Crystal & Symmetry & System & Functional & Remark & Isotropic HFCC for lanthanum-139 [MHz] & Lanthanum-139 axial hyperfine parameter b (with A∥ = a + 2b) [MHz] \\
\hline
A-type lanthanum sesquioxide & - & aluminum at the lanthanum position paired with yttrium at the lanthanum position, charge -1, spin 1/2, about Cs symmetry, nucleus: La with 7 O at 2.34 to 2.74 Å, 6.64 Å from the atom with the most spin, mean of 2 alike & DD-PBE0 on HSE06 geometries & the isotropic part lacks core polarization & 14.8 & -0.24 \\
hafnium zirconate (HfZrO₄) & Pc & fluorine at the oxygen position paired with lanthanum at the zirconium position, polar orthorhombic phase, Hf and Zr in alternate (001) planes, charge +1, spin 1/2, on the O site with 2 Hf and 1 Zr at a mean 2.11 Å, about C1 symmetry, nucleus: La with 7 O at 2.29 to 2.94 Å and 1 F at 2.47 Å, part of the defect, 2.32 Å from the atom with the most spin & PBEsol on HSE06 geometries & a lower, rearranged state exists; the isotropic part lacks core polarization & 57.7 & 53.6 \\
HfSiO4 & I41/amd & La on Hf's site next to P on Si's site, charge +1, spin 1/2, about C2v symmetry, nucleus: La with 8 O at 2.29 to 2.49 Å, part of the defect, 2.43 Å from the atom with the most spin & PBEsol on HSE06 geometries & not a gapped ground state in this method; the isotropic part lacks core polarization & -20.7 & 51.8 \\
α-Al2O3 & R-3c & La on Al's site next to La on Al's site, charge +1, spin 1/2, about C1 symmetry, nucleus: La with 10 O at 2.15 to 3.01 Å, part of the defect, 4.11 Å from the atom with the most spin & r²SCAN on HSE06 geometries & the isotropic part lacks core polarization & 45.0 & 63.5 \\
monoclinic zirconium(IV) oxide & P2₁/c & lanthanum at the zirconium position paired with hydrogen in an interstitial position, charge -1, spin 1/2, about C1 symmetry, nucleus: La with 7 O at 2.26 to 2.46 Å, part of the defect, 3.61 Å from the atom with the most spin & PBEsol on HSE06 geometries & hardly checked against measurements for such a metal; this charge is never the stable one; the isotropic part lacks core polarization & -2.35 & 0.56 \\